According to r²SCAN+rVV10, CdGa₂SnSb₄ (I-4) has a magnetic moment of 0.0 μ_B/atom.
At the r2SCAN meta-GGA level, CsCl-type LuPd (Pm-3m) shows a magnetic moment of 0.0 μ_B/atom.
At the r2SCAN meta-GGA level, Sc₃Ge₂ (Cmme) shows a magnetic moment of 0.0 μ_B/atom.
According to r²SCAN+U, Co2Au2O5 (Cm) has a magnetic moment of 0.0 μ_B/atom.
At the r²SCANh level, SnGe (P2₁/m) shows a magnetic moment of 0.0 μ_B/atom.
At the r²SCAN+U+rVV10 level, FeSeF₇ (R3m) (remark: the magnetic order is undecided) shows a magnetic moment of 0.2 μ_B/atom.
At the r²SCAN+rVV10 level, SnIrO4 (Pmma) (remark: the magnetic order is undecided) shows a magnetic moment of 0.0 μ_B/atom.
At the r²SCAN+U level, CaFeRuO₄ (Pnma) shows a magnetic moment of 0.0 μ_B/atom.
At the HSE06+D3 level, Sr₄SnTe₄Se (R3m) shows a magnetic moment of 0.0 μ_B/atom.
According to r²SCAN+rVV10, Rh₂Pd₃Bi₄ (I4/mmm) has a magnetic moment of 0.0 μ_B/atom.
At the r²SCAN+rVV10 level, HoGaBr₆ (P-1) (remark: 4f moments left out) shows a magnetic moment of 0.0 μ_B/atom.
According to r²SCAN+rVV10, Y2ZnNiSe5 (Pm) (remark: the magnetic order is undecided) has a magnetic moment of 0.0 μ_B/atom.